Calculated properties

[SCAN] Ga4Se3S [P3m1], neutral Se-site vacancy (site 1 of 3), 32-atom supercell, referenced to the pure elements (remark: doubtful: it includes the strain energy of another functional's geometry): E_form = 3.05 eV
[PET-OMAD-S+D3(BJ) (machine-learned potential)] Al2PAs(11-20) surface [R3m], d_slab = 3.9 Å: specific surface energy = 0.99 J/m2
[SevenNet-l3i5 (machine-learned potential)] Ga4As3P [P-43m], neutral interstitial H, 32-atom supercell, referenced to the pure elements: E_form = 0.80 eV
[PET-OMat-S (machine-learned potential)] Sn2SiGe3 [Cm], (010) surface, 6.4 Å film, hydrogen-capped: surface energy referenced to the bulk and molecular H2 = 0.256 J/m2